Within revTPSS, Mg7Si4O14(OH)2 (C2) is found to have a lattice constant a of 10.244 Å, a lattice constant b of 11.645 Å, a lattice constant c of 5.691 Å and a cell angle β of 126.48 degrees.
FeBr2 (P-3m1) was studied in r2SCAN+D4, with HSE06's ε∞, where its static dielectric constant equals 19.6.
Within OFR2, gamma-CuBr (F-43m) is found to have an elastic constant C33 of 65.2 GPa, an elastic constant C44 of 16.6 GPa and an elastic constant C66 of 16.6 GPa. As measured, it has a C44 of 14.7 GPa.
HgF (I4/mmm) was studied in HSE06, corrected for spin-orbit coupling, where its formation energy equals -1.26 eV/atom. In experiments on it, the formation enthalpy is -485.34 kJ/mol for Hg2F2 (298 K).